DFT results

Compound, Space group, Case, Theory, Remark, Isotropic ¹³C hyperfine coupling constant [MHz], Anisotropic ¹³C HFC A_aniso (A∥ = A_iso + 2A_aniso) [MHz], Spin-up minus spin-down electron count in the atom's Voronoi cell [electrons], s-orbital spin population in the atom's PAW sphere [electrons], Atomic p spin population ρp (PAW sphere) [electrons]
C, Fd-3m, "Ga on C's site, charge +1, spin 1, about C3v symmetry, nucleus: C with 4 C at 1.53 to 1.54 Å, 2.35 Å from the atom with the most spin, mean of 6 alike", HSE06, probably depends on the cell's size, 6.59, 2.64, 0.037, 0.003, 0.027